DFT results

PBEsol predicts that PbAu2ZnGa [P3m1] has a DOS within ~0.2 eV of E_F of 0.410 states/eV per atom.
LDA gives Y3Ag2In [P4/mmm] a DOS within ~0.2 eV of E_F of 0.818 states/eV per atom.
AM05 predicts that Ru2PtNi [Cmmm] (+1.6% (100) biaxial strain) has a DOS within ~0.2 eV of E_F of 1.515 states/eV per atom, an average Fermi velocity of 3.457 10⁵ m/s, an E(ε) − E(0) of 9.673 meV/atom and an avg. in-plane stress (+ = tension) of 7.409 GPa.
r²SCAN gives ordered Zn0.75Mg0.25 [P63/mmc] (with the lattice vectors of Zn3Al) a DOS within ~0.2 eV of E_F of 0.285 states/eV per atom.
r²SCAN predicts that LaPdSn [P-62m] (uniaxial strain ∥ [11-20]: +4.5%) has a DOS within ~0.2 eV of E_F of 0.270 states/eV per atom, an E(ε) − E(0) of 13.13 meV/atom and a stress along the uniaxial loading direction (positive for tension) of 3.820 GPa.
LDA gives Zr2V2CN3 [Cmmm] a DOS within ~0.2 eV of E_F of 0.540 states/eV per atom.
WC gives C49 TiSi2 [Cmcm] (+2% biaxial strain in the (100) plane, other dimensions held) a DOS within ~0.2 eV of E_F of 0.276 states/eV per atom.
PBEsol+SOC predicts that Ti3ReCo2 [P4/mmm] has a DOS within ~0.2 eV of E_F of 0.730 states/eV per atom.